With DD-PBE0 on HSE06 geometries, we obtain for Se at the O position (Se_O) in InGaZnO4 (P2/m, no. 10) (Ga and Zn ordered in rows, charge +1, spin 1/2, on the O site with 2 Ga and 2 Zn at a mean 2.03 Å, about Cs symmetry, nucleus: In with 6 O at 2.12 to 2.27 Å, 3.44 Å from the atom with the most spin) (remark: this charge is never the stable one; the isotropic part lacks core polarization) an isotropic ¹¹⁵In hyperfine coupling a of -30.7 MHz and an axial ¹¹⁵In hyperfine coupling b (A∥ = a + 2b) of -0.62 MHz.

With HSE06 at r²SCAN's lattice, we obtain for the B–Na complex (B_Si–Na_i) in alpha-quartz SiO2 (charge +1, C1 symmetry, local vibrational mode: the 2nd highest of 4) (remark: its lab check passed, but had no case like this; may lie within the host's longitudinal optical band) a harmonic wavenumber of 1323 cm-1.

With r²SCAN, we obtain for (0001) cleavage through a layer of substitutional S on Ru sites in Ru (P6_3/mmc, no. 194) (1 S per 4 primitive in-plane unit cells (planar density 3.95 × 10¹⁴ cm⁻²), electrically neutral cell, fracture plane between layers initially 2.13 Å apart) a traction (at a rigid opening of 0.25 Å) of 25.1 GPa, a traction (at a rigid opening of 0.45 Å) of 29.4 GPa, a traction (at a rigid opening of 0.49 Å) of 29.5 GPa, a traction (at a rigid opening of 0.65 Å) of 28.6 GPa, a traction (at a rigid opening of 0.9 Å) of 24.9 GPa and a traction (at a rigid opening of 1.4 Å) of 15.8 GPa.